## SrMgSbF (P4/nmm), at 300 K
DFT-r2SCAN results
lattice thermal conductivity (a): 3.7 W/(m K)
lattice thermal conductivity (b): 3.7 W/(m K)
lattice thermal conductivity (c): 2.3 W/(m K)

## vysotskite (PdS) (P42/m), at 300 K
DFT-r2SCAN results
lattice thermal conductivity (a): 24 W/(m K)
lattice thermal conductivity (b): 24 W/(m K)
lattice thermal conductivity (c): 18 W/(m K)

## BaSrMgS3 (Pnma), 300 K
r2SCAN+rVV10 results
lattice thermal conductivity: 2.3 W/(m K)
isotopically pure lattice thermal conductivity: 2.3 W/(m K)
lattice thermal conductivity in 100 nm grains: 1.6 W/(m K)
lattice thermal diffusivity: 1.6 mm²/s
isochoric heat capacity: 1.48 MJ/(m³ K)
heat capacity weighted anharmonic linewidth percent of frequency: 1.9

## Ba3Si4P6 (P2_1/m), 300 K
DFT-r2SCAN results
lattice thermal conductivity: 1.2 W/(m K)
isotopically pure lattice thermal conductivity: 1.2 W/(m K)
lattice thermal conductivity in 100 nm grains: 0.90 W/(m K)
lattice thermal diffusivity: 0.79 mm²/s
isochoric heat capacity: 1.48 MJ/(m³ K)
heat capacity weighted anharmonic linewidth percent of frequency: 3.7